compound	space group	system	functional	remark	isotropic ²⁷Al HFCC [MHz]	b(²⁷Al) = (A∥ − A_iso)/2 [MHz]
2H-AlN	-	Sc–vacancy complex (Sc(Al)–v(Al)), charge 0, spin 3/2, about Cs symmetry, nucleus: Al with 4 N at 1.88 to 1.89 Å, 1.89 Å from the atom with the most spin, mean of 2 alike	r2SCAN on HSE06 geometries	the isotropic part lacks core polarization	-7.77	0.42
theta-Al2O3	C2/m, no. 12	Mg replacing Al (Mg(Al)), charge 0, spin 1/2, on the Al site with 6 O at a mean 1.93 Å, about C1 symmetry, nucleus: Al with 4 O at 1.73 to 1.83 Å, 1.83 Å from the atom with the most spin	DD-PBE0 on HSE06 geometries	HSE06, which gave the structure, may spread the hole too far; the isotropic part lacks core polarization	-23.2	1.40